DFT results

the gas-phase ligand exchange Mo(CH2CHCH2)Cp(CO)2 + Al(CH3)3 → Mo(CH2CHCH2)(CH3)(CO)2 + Al(CH3)2Cp by r²SCAN-D4//ωB97X-D3(BJ) (remark: not checked against measurements) -> reaction enthalpy at 298 K 200.6 kJ/mol
gas-phase dissociative ionization e⁻ + Ir(acac)(chd) → Ir(acac)⁺ + chd + 2 e⁻, acac: acetylacetonato, chd: 1,3-cyclohexadiene by PBE0-D3(BJ)//ωB97X-D3(BJ) (remark: not checked against measurements) -> thermochemical threshold energy at 0 K 11.14 eV
surface reaction SiHCl3(a) → SiCl3(a) + H(a) on the Si termination of HfSi(210) (unit cell axes b < c < a) by optB88-vdW//rev-vdW-DF2 (remark: not checked against measurements) -> reaction energy (each species adsorbed separately) -0.41 eV
cyclo[CH(SiCl2)CHCHCHCH]* + * → cyclo[CH(SiCl)CHCHCHCH]* + Cl* on NiSi(111) (Ni/Si-terminated) by rev-vdW-DF2 (remark: not checked against measurements) -> reaction energy (each species adsorbed separately) -0.25 eV
interstitial O near the interface of amorphous HfO2 on amorphous In3GaZn2O8, 1.8 Å into the amorphous In3GaZn2O8 from interface 1, bonded to 1 Hf + 1 In + 1 O at charge +2, bonded to 2 Hf + 1 Zn at charge -2 by TASK (remark: one site in one model; one charge is only metastable; the glass itself may hold the carrier; its depth differs with its charge; the same calculation in HSE06 missed its lab check) -> transition level above valence band of amorphous In3GaZn2O8 (+1/0) -0.55 eV
*Mo(CH2CHCHCH2)2 → *Mo(CH2CHCHCH2)(CH2CHCCH2) + *H over Mo(110) by optB88-vdW//rev-vdW-DF2 (remark: the same calculation in rev-vdW-DF2 missed its lab check; the barrier may be far too high, as the path may not begin at the reactant's lowest pose) -> activation barrier from the adsorbed reactant 1.06 eV
gaseous NCl⁺, doublet, cation of: nitrogen monochloride by ωB97X-D3(BJ) -> Hirshfeld charge on the N atom 0.28 e, Hirshfeld charge on the Cl atom 0.72 e, Hirshfeld spin population on the N atom 0.72, Hirshfeld spin population on the Cl atom 0.28
free pair of neutral nickel and niobium atoms, lowest state found, V(r)/(Z_1Z_2e²/4πε_0r) by scalar-relativistic r²SCAN (remark: not checked against measurements) -> screening function (2 Å apart) -0.000273
indium zinc oxide (amorphous, 1 In per 1 Zn), O atom (of a hydroxyl; neighbours In at 2.24 Å (which has 5 O), In at 2.31 Å (5 O), In at 2.52 Å (6 O); H at 0.971 Å; 0.97 Å from the defect) at interstitial H (charge -1; as a hydroxyl; nearest metals In at 2.7 Å, In at 2.7 Å, In at 2.9 Å, In at 3.1 Å and Zn at 3.1 Å) by r²SCAN ΔSCF (remark: a learned potential made the glass; it may ionize in a larger cell; metals trap two of the electrons, and in HSE06 such forms are almost never as stable as charge +1; includes a lasting rearrangement of the glass; without the cell's charged background, about 0.2 eV higher per unit of positive charge) -> core-level O 1s binding-energy shift (relative to its element's mean in the defect-free film) 1.39 eV
freestanding anatase-phase (I41/amd) TiO2 nanosheet with (110) faces and 13 cation layers, adsorbate-free by r²SCAN+rVV10 (remark: not checked against measurements) -> surface energy (mean of both faces) 1.52 J/m², magnitude of the difference between its faces' vacuum levels 0.01 eV
model SiOCH: methylated a-SiO2, 2.8 Si-CH3 nm⁻², 1.4 OH nm⁻², reaction [C2H3O2]* + CoCp2 → C5H5* + [C2H3O2]Co(C5H5) (CoCp2 = bis(cyclopentadienyl)cobalt) at a full inhibitor layer of acetic acid (bound by AcOH + OH* → C2H3O2* + H2O; 0.7 per nm²), lateral cell area 1.45 nm², under 10 Pa of gas by transition-state theory on rev-vdW-DF2//r²SCAN+rVV10 (remark: not checked against measurements; a higher saddle may lie on the way; from a constrained structure, not a true saddle; its electronic state is in doubt; one patch of a glass that a learned potential made; the by-product is still bonded; the slab may have a lower form; with estimated vibrations) -> log10 of the net rate per site in s⁻¹, ignoring competing reactions (150 °C) -29.3, log10 of the net rate per site in s⁻¹, ignoring competing reactions (250 °C) -23.7, log10 of the net rate per site in s⁻¹, ignoring competing reactions (350 °C) -19.9
surface reaction TiI4* + AlCl2* → AlCl2I* + TiI3* on the Al-terminated γ-TiAl(110) surface by rev-vdW-DF2 (remark: this method puts whole depositions too far uphill; an adsorbed state has a lower form, perhaps behind a barrier) -> reaction energy (each species adsorbed separately) -1.51 eV